We ran DFT-r2SCAN on Zr6AgSn (Pm-3) and found that its electronic DOS in a window of about ±0.2 eV centered on the Fermi energy is 0.669 states/eV per atom, its modulus of rigidity (Hill average) is 57.94 GPa, its Hill-averaged Young's modulus is 147.0 GPa, its c11 is 207.0 GPa, its c12 is 55.26 GPa and its c44 is 48.33 GPa.

When K2BaIrO5 (Immm) (+1% (001) biaxial strain) is calculated with DFT-r2SCAN, the electronic DOS in a window of about ±0.2 eV centered on the Fermi energy is 0.715 states/eV per atom, the E(ε) − E(0) is 1.888 meV atom⁻¹ and the average of the two in-plane principal stresses (tension taken as positive) is 2.108 GPa.

When VRu2MoN4 (P3m1) is calculated with r2SCAN+rVV10, the electronic DOS in a window of about ±0.2 eV centered on the Fermi energy is 0.640 states/eV per atom.

We ran DFT-HSE06 on FeCo2PtN (P4/mmm) (+1% biaxial strain in the (001) plane) and found that its electronic DOS in a window of about ±0.2 eV centered on the Fermi energy is 0.203 states/eV per atom, its DOS spin polarization near EF is -55.82 % and its max. atomic spin moment ms is 3.269 Bohr magnetons.